Computed values

Crystal; System; Theory; Remark; O K-edge onset energy relative to that of the same atom in the defect-free cell [eV]; O K-edge absorption centroid shift relative to the same atom without the defect [eV]
amorphous InGaO_x (In/Ga = 1/1); "O atom (of a hydroxyl; neighbours In at 2.07 Å (which has 4 O), In at 2.18 Å (5 O); H at 0.981 Å; 0.98 Å from the defect) at interstitial H (charge +1; as a hydroxyl; nearest metals In at 2.6 Å, In at 2.7 Å, Ga at 2.8 Å, In at 2.8 Å and Ga at 2.9 Å)"; r²SCAN with a full core hole; "such values missed their lab check; a learned potential made the glass"; 2.60; 1.15